As on F's site in alpha-AlF3 [R-3c] was studied in r2SCAN with HSE06 band edges (remark: a further charge may be stable), where its maximum stable charge state equals 4 e and its minimum stable charge state equals -2 e.
Within r2SCAN with HSE06 band edges, Zn replacing Al in ordered Ga0.125Al0.875N [Cm] (an ordered alloy, on the 2a site with 4 N neighbours at a mean 1.90 Å) (remark: a further charge may be stable; this method missed its lab check) is found to have a maximum stable charge state of 0.00 e and a minimum stable charge state of -1 e.
Within DD-RSH-CAM, an interstitial Cu atom in zinc-blende AlP [F-43m] (remark: a lower state may be missing; this method missed its lab check) is found to have a maximum stable charge state of 1 e and a minimum stable charge state of 0.00 e.
Within r2SCAN+rVV10 with HSE06 band edges, an interstitial W atom in 3R-InSe (remark: a lower state may be missing; a further charge may be stable) is found to have a maximum stable charge state of 3 e and a minimum stable charge state of 0.00 e.
An interstitial Na atom in cubic GaSb was studied in DD-RSH-CAM (remark: a lower state may be missing; this method missed its lab check), where its maximum stable charge state equals 1 e and its minimum stable charge state equals 0.00 e.
Within DD-RSH-CAM, an interstitial H atom in periclase (MgO) (remark: this method missed its lab check) is found to have a maximum stable charge state of 1 e and a minimum stable charge state of -1 e.
Vanadium replacing In in wurtzite InN was studied in r2SCAN with HSE06 band edges (remark: a further charge may be stable; this method missed its lab check), where its maximum stable charge state equals 2 e and its minimum stable charge state equals 0.00 e.
As replacing O in cubic Y2O3 was studied in DD-RSH-CAM (remark: a further charge may be stable; this method missed its lab check), where its maximum stable charge state equals 5 e and its minimum stable charge state equals -1 e.
Within hybrid DFT (HSE06), an interstitial Si atom in anatase TiO2 [I41/amd] (remark: a lower state may be missing; a further charge may be stable; this method missed its lab check) is found to have a maximum stable charge state of 4 e and a minimum stable charge state of 0.00 e.
Sb replacing Ge in ordered Ge0.25Si0.75 [P-4m2] (an ordered alloy) was studied in DD-RSH-CAM (remark: a further charge may be stable; this method missed its lab check), where its maximum stable charge state equals 1 e and its minimum stable charge state equals 0.00 e.
Within r2SCAN+rVV10 with HSE06 band edges, B replacing Te in α-GeTe [R3m] (remark: this method missed its lab check) is found to have a maximum stable charge state of 0.00 e and a minimum stable charge state of -3 e.
Within DD-RSH-CAM, Sn replacing Dy in cubic Dy2O3 (on the 8a site with 6 O neighbours at a mean 2.28 Å) (remark: this method missed its lab check) is found to have a maximum stable charge state of 1 e and a minimum stable charge state of -1 e.